Q: What does DFT (r2SCAN) give for Ta3Mn3C in P4/mmm?
A: The mass density is 12.75 g/cm³, the decomposition energy (negative if stable) is 142 meV atom⁻¹, the cohesive energy (E_coh) is 6.08 eV per atom and the DOS at E_F is 0.50 per eV per atom.

Q: What does DFT (r2SCAN) give for Zn36O35 in P3m1 (no spin)?
A: The V/N is 11.8 Å³ per atom.

Q: What does DFT (r2SCAN) give for Nb2Fe2La5Si2N7 in I4/mmm?
A: The maximum on-site magnetic moment is 2.53 Bohr magnetons, the saturation magnetic polarisation J_s is 0.00 T, the magnitude of the spin polarization at the Fermi level is 0.00 % and the E(lowest non-FM order) − E(FM) is -112 meV per magnetic atom.

Q: What does DFT (r2SCAN) give for ThO2 in Fm-3m?
A: The ΔH_f is -4.19 eV per atom.
In experiments on it, the formation enthalpy is -1226.4 kJ/mol (fluorite, 298 K, combustion calorimetry).

Task: estimate the a fit to the RPA's screening (on r2SCAN's bands) result for Rb2GeF6 in Cc.
Answer: screening wavenumber 1.38 Å⁻¹

Q: What does r2SCAN+U give for tetragonal Fe2CuO4 in I41/amd?
A: The B_0 is 173 GPa.

Q: What does hybrid DFT (HSE06) give for MgV2O5 in Cmcm?
A: The computed direct gap E_g^dir is 3.86 eV.

Q: What does DFT (r2SCAN) give for Zn3Ag2O4 in P-3m1?
A: The V/N is 11.2 Å³ per atom.